First-principles data

ruthenium (Ru) [P6_3/mmc], Ti-F pair (Ti on Ru's site and F off-centre on a vacant Ru site), 96-site supercell, 1.98 Å apart, on lattice sites 2.65 Å apart, sharing 2 host neighbours, F beside 2 Ru by RPBE on rescaled r²SCAN geometries (remark: the same calculation in r2SCAN missed its lab check on indium's pairs in Cu and Ag; may include binding to the vacancy beside F; the interaction reaches far, so further shells and periodic images may matter) -> binding energy E_b (positive values indicate an attractive interaction) 0.907 eV